Calculated properties

With r2SCAN, against HSE06's band edges, we obtain for a sodium atom occupying a barium lattice site in ZrPtBa3Se2S4 (space group Cc, No. 9) a donor energy level below the bottom of the conduction band of 1.85 eV, a defect acceptor level above the valence band edge of 0.51 eV, an ionisation energy of the defect's deepest level with respect to the closer band edge of 0.51 eV, a defect emission peak energy of 1.46 eV and a classical barrier for nonradiative carrier capture of 1.08 eV.
With r2SCAN+rVV10, against HSE06's band edges, we obtain for Se on Br's site in LaTeBr (space group Pnma) a donor energy level below the bottom of the conduction band of 2.19 eV, a depth of the impurity acceptor level above the top of the valence band of 0.80 eV and an ionisation energy of the defect's deepest level with respect to the closer band edge of 0.80 eV.
Calculations on a hydrogen interstitial defect in B3AsP2 (space group Imm2, No. 44) with r2SCAN, against HSE06's band edges yield a donor energy level below the bottom of the conduction band of 1.11 eV, an ionisation energy of the defect's deepest level with respect to the closer band edge of 0.73 eV and a formation energy of interstitial H⁺ with the Fermi level at the valence band maximum of 2.40 eV.
With r2SCAN, against HSE06's band edges, we obtain for a silver interstitial defect in Hf3SiO8 (space group I-42m, No. 121) a donor energy level below the bottom of the conduction band of 1.17 eV, an ionisation energy of the defect's deepest level with respect to the closer band edge of 1.17 eV and a defect acceptor level above the valence band edge of 5.14 eV.
With r2SCAN+rVV10, against HSE06's band edges, we obtain for a phosphorus atom occupying a sulfur lattice site in lithium zinc gallium sulfide LiZn2GaS4 (space group Pmn21, No. 31) a donor energy level below the bottom of the conduction band of 2.93 eV, a defect acceptor level above the valence band edge of 1.50 eV, an ionisation energy of the defect's deepest level with respect to the closer band edge of 1.50 eV, an E_peak of the acceptor emission of 1.81 eV and a classical barrier for nonradiative carrier capture of 1.51 eV.
Calculations on a hydrogen interstitial defect in Ga2BAs3 (space group Cc, No. 9) with r2SCAN, against HSE06's band edges yield a donor energy level below the bottom of the conduction band of 1.09 eV, an ionisation energy of the defect's deepest level with respect to the closer band edge of 0.49 eV, a defect acceptor level above the valence band edge of 0.49 eV and a formation energy of interstitial H⁺ with the Fermi level at the valence band maximum of 1.67 eV.
Calculations on an oxygen vacancy in SnMgTlCsO4 (space group R3, No. 146) with r2SCAN, against HSE06's band edges yield a donor energy level below the bottom of the conduction band of 2.73 eV, a defect acceptor level above the valence band edge of 3.85 eV and an ionisation energy of the defect's deepest level with respect to the closer band edge of 1.37 eV.
With r2SCAN, against HSE06's band edges, we obtain for a hydrogen interstitial defect in Zr4LaSr3AsO11 (space group P21, No. 4) a donor energy level below the bottom of the conduction band of 0.67 eV, a defect acceptor level above the valence band edge of 1.35 eV, an ionisation energy of the defect's deepest level with respect to the closer band edge of 0.67 eV and a formation energy of interstitial H⁺ with the Fermi level at the valence band maximum of 0.08 eV.